At the LDA level, MoPtTe4 [P-3m1] shows a net magnetic moment μ of 0.00 μB per atom.
According to vdW-DF-cx, SrRhSi6 [P4/mmm] has an electronic DOS in a window of about ±0.2 eV centered on the Fermi energy of 0.183 states/eV per atom.
At the PBEsol+DMFT level, K2Ag2TiSe4 [C222] shows a maximum long-time d-shell magnetic moment in the paramagnetic phase of 0.056 μ_B and a highest instantaneous on-site magnetic moment of the d electrons of 1.518 μ_B.
At the TASK level, lunar caustic [R-3c] shows a calculated band gap of 2.61 eV.
At the LDA level, SrYNO [P4/mmm] shows a calculated band gap of 0.33 eV.
At the r2SCAN+D3(BJ) level, SiBiTe3 [P-31m] shows an effective mass of electrons of 0.25 m_e.
According to MACE-MPA-0 (machine-learned potential), Li2TaBiO6 [R3] has a softest optical mode frequency at q = 0 (negative if unstable) of 131.0 1/cm.
At the MS1 level, SrH4O2BrCl [Cm] shows a cell volume per atom of 19.1 A^3/atom.
According to r²SCAN, MgCdSi2As4 [I-4] has a softest optical mode frequency at q = 0 (negative if unstable) of 65.21 1/cm, a one-third of the trace of the high-frequency dielectric tensor of 9.935 and a direction-averaged n(0) of 3.152.
At the LDA level, BaCdOSe [P6_3mc] (biaxial ε∥ = -0.75%, (0001) plane) shows a calculated Eg (direct) of 1.587 eV.
At the optB88-vdW level, Zr2SeS [Imma] shows an electronic DOS in a window of about ±0.4 eV centered on the Fermi energy of 0.639 states/eV per atom.
According to PBEsol, Cr6Al2GaC3 [C2/m] has an electronic DOS in a window of about ±0.4 eV centered on the Fermi energy of 0.880 states/eV per atom, a spin polarization ratio near the Fermi energy of -8.71 %, a GH of 86.55 GPa, an E_VRH of 225.3 GPa, a highest Gamma-point phonon wavenumber of the calculated cell of 744.7 1/cm and a largest single-site spin moment (m_max) of 0.608 μ_B.
At the PBEsol level, rutile tin(IV) oxide [P4_2/mnm] (pressure: 15 GPa) shows an effective mass of electrons of 0.22 m_e. Experiment gives SnO2 (rutile, P42/mnm) at ambient pressure an electron mass of 0.24 m_e.
According to LDA, RuIrNiAl3 [P3m1] has an electronic DOS in a window of about ±0.2 eV centered on the Fermi energy of 0.438 states/eV per atom.
At the BEEF-vdW level, TiRhNiAl [F-43m] shows a cell volume per atom of 13.8 A^3/atom.
At the HSE06 level, AuInBi [P6_3mc] shows a formation energy per atom of -0.07 eV atom⁻¹.